First-principles data

Ga4BiSb2Te (I-42m) | r2SCAN+rVV10 | average Bader charge of Ga: 0.36 e | average Bader charge of Bi: -0.22 e | average Bader charge of Sb: -0.34 e | average Bader charge of Te: -0.53 e
monoclinic Na2NbOF5 (Cm) | r2SCAN | electron effective mass me* along the b direction: 26 m_e
tetragonal FeCo2Pt (I4/mmm) | HSE06 | theoretical VBM–CBM gap: 0.00 eV
rhombohedral PdAuS2 (R-3m) | HSE06 | theoretical VBM–CBM gap: 0.00 eV
tetragonal CaYRhPd (P4mm) | r2SCAN | Vzz at the Rh nucleus: 1.36 ×10²¹ V/m² | EFG asymmetry parameter η at the Rh site: 0.00 | Vzz at the Pd nucleus: -1.62 ×10²¹ V/m² | EFG asymmetry parameter η at the Pd site: 0.00 | magnitude of CQ(Pd): 25.8 MHz | highest Pd NQR frequency: 7.74 MHz
Sc3Cu2Ag3 (P-62m) | r2SCAN | magnitude of CQ(Cu): 18.2 MHz | highest Cu NQR frequency: 9.09 MHz | Vzz at the Ag nucleus: 12.5 ×10²¹ V/m² | EFG asymmetry parameter η at the Ag site: 0.19
hexagonal Cs6ZnS4 (P63mc) | r2SCAN+rVV10 | E_hull: 3 meV atom⁻¹ | cohesive energy: 2.98 eV per atom | theoretical density: 4.17 g cm⁻³
orthorhombic La3Ni2Al3 (Cmcm) | r2SCAN | n(La 5d) per atom summed over filled states: 2.3 | DOS-weighted average of E − EF over occupied La 5d states: -1.85 eV | n(La 4f) per atom summed over filled states: 0.2 | DOS-weighted average of E − EF over occupied La 4f states: -1.25 eV | n(Ni 3d) per atom summed over filled states: 8.9 | DOS-weighted average of E − EF over occupied Ni 3d states: -1.96 eV